{"compound": "α-quartz SiO2", "system": "aluminum atom occupying a silicon lattice site, charge 0, spin 1/2, about C1 symmetry, nucleus: O with 1 Si at 1.67 Å and 1 Al at 1.83 Å, with the most spin", "method": "HSE06 hybrid DFT", "remark": "HSE06, which gave the structure, may spread the hole too far", "isotropic ¹⁷O HFCC [MHz]": -43.3, "anisotropic ¹⁷O hyperfine coupling constant b (A∥ = a + 2b) [MHz]": -109, "nuclear quadrupole coupling constant of ¹⁷O [MHz]": -11.5, "η_EFG": 0.66, "spin-up minus spin-down electron count in the atom's Voronoi cell [electrons]": 0.711, "s-orbital spin population in the atom's PAW sphere [electrons]": 0.011}
{"compound": "m-HfO2", "system": "iron atom occupying a hafnium lattice site, charge 0, spin 2, about C1 symmetry, nucleus: O with 1 Fe at 1.89 Å and 2 Hf at 2.08 to 2.09 Å, 1.89 Å from the atom with the most spin", "method": "DD-PBE0 on HSE06 geometries", "remark": "the ground state is unsure", "isotropic ¹⁷O HFCC [MHz]": -4.58, "anisotropic ¹⁷O hyperfine coupling constant b (A∥ = a + 2b) [MHz]": 4.28, "nuclear quadrupole coupling constant of ¹⁷O [MHz]": -6.34, "spin-up minus spin-down electron count in the atom's Voronoi cell [electrons]": -0.043}